crystal & space group & case & method & remark & result \\
\hline
theta-Al2O3 & C2/m & N on O's site next to a vacancy of Al, in its lowest form at each charge & DD-r²SCAN & the supercell may bias an open shell's anisotropy; not checked against measurements & biaxial strain coefficient of the formation energy, (001) plane, tensile strain positive, charge state q = 0 92 meV/%; strain derivative of the defect formation energy under uniaxial tension along [100], charge state 0 40 meV/% \\
rupture of the silicon–oxygen bond of the low-k organosilicate model compound Si(CH$_3$)(OH)$_2$-OSiH$_3$ by H$_3$PO$_4$ in an aqueous medium & - & microsolvated by 3 extra waters, 1 mol/L etchant, associative route & LC-ωPBE-D3(BJ)/SMD//B3LYP-D4 & this method missed its lab check; the change with temperature is unreliable & log10 k (Eyring, per bond, k in s⁻¹, 80 °C, 1 M etchant) -1.2; log10 k (Eyring, per bond, k in s⁻¹, 160 °C, 1 M etchant) -0.6 \\
electron-induced dipolar dissociation of gaseous ZrCl$_3$(NCO) into ZrCl$_3$⁺ and NCO⁻ & - & - & B2GP-PLYP-D3(BJ)//ωB97X-D3(BJ) & not checked against measurements & thermochemical threshold at 0 K 9.44 eV \\
elementary step CH$_3$N(CH$_2$)CH$_3$* + * → N(CH$_3$)$_2$* + CH$_2$* on Al-terminated Al$_3$Ta(110) & - & - & harmonic transition-state theory on rev-vdW-DF2 & this method missed its lab check on barriers & log10 k$_f$(200 °C) in s⁻¹ -2.0; log10 k$_f$(300 °C) in s⁻¹ 0.8; log10 k$_f$(400 °C) in s⁻¹ 2.8; base-10 logarithm of the per-site reverse rate constant in s⁻¹ at 300 °C and unit coverages -3.5 \\
aqueous conversion of [Y(HO2)(H2O)6]²⁺ (distorted dodecahedral, singlet, ligand bound by 1 O and 1 OH, protonated at coordinated O) to [Y(HO2)(H2O)7]²⁺ (dodecahedral, singlet, ligand bound by 1 O, protonated at O) & - & balanced by liquid water; ligand, in any protonation state: peroxide & ωB97M-V/SMD//B3LYP-D4 with no outer waters & not checked against measurements & ΔG°(25 °C) 13.9 kJ mol⁻¹ \\
an isolated pair of neutral Ar and Hg atoms & - & lowest electronic state found & scalar-relativistic r²SCAN & - & energy of the HOMO with the atoms 1.3 Å apart -3.76 eV; energy of the HOMO with the atoms 1.4 Å apart -3.78 eV; energy of the HOMO with the atoms 1.5 Å apart -3.87 eV; energy of the HOMO with the atoms 1.6 Å apart -4.02 eV; energy of the HOMO with the atoms 1.8 Å apart -4.47 eV; energy of the HOMO with the atoms 2 Å apart -5.02 eV \\
diamond cubic Si & Fd-3m & Ru interstitial defect, charge +1, spin 1/2, about D2d symmetry, nucleus: Ru with 10 Si at 2.44 to 2.77 Å, part of the defect and with the most spin & HSE06 & transition-metal guests' couplings missed their lab check; the orbital term is left out, and may be large & ¹⁰¹Ru isotropic hyperfine constant 54.7 MHz; ¹⁰¹Ru uniaxial hyperfine parameter (A∥ − A$_{iso}$)/2 -19.5 MHz \\
monoclinic (P21/c) HfO2 with Zn on 9.38% of the cation sites and compensating vacancies on 4.69% of the O sites & - & stress-free, one quasi-random Hf29Zn3O61 cell & LDA & - & ε$_r$^S (static, mean) 17.0; minimum principal static dielectric constant (clamped, constant strain) 15.0; middle principal static relative permittivity at fixed strain 18.0; maximum principal static dielectric constant, strain-clamped 18.2 \\
osmium silicide (OsSi) & Pm-3m & N interstitial defect & PBEsol + defect scattering theory & not checked against measurements; spin-orbit coupling would change it & Δρ$_0$/c in the dilute limit 17.6 μΩ cm per at.% \\
wurtzite AlN & - & W interstitial defect & r2SCAN & this charge state isn't settled & d$_{min}$(W–N), q = +3 1.94 Å; d$_{min}$(W–N), q = +2 2.08 Å \\
quartz (SiO$_2$) & P3$_2$21 & Ir at the Si position, total magnetic moment 0 μB for q = +1 and 1 μB for q = 0, metastable configuration at q = 0 & HSE06 & - & (+/0) thermodynamic transition level above the valence band edge 2.51 eV; (+/0) thermodynamic transition level below the conduction band edge 5.31 eV \\
the gas-phase reaction GaCl2(acac) → GaCl2 + acac & - & acac: acetylacetonato & a collision-limit estimate on CCSD(T)//PBE0-D3(BJ) & not checked against measurements & upper bound on log10(k∞/s⁻¹) at 200 °C -27.9; upper bound on log10(k∞/s⁻¹) at 300 °C -19.4; upper bound on log10(k∞/s⁻¹) at 400 °C -13.4 \\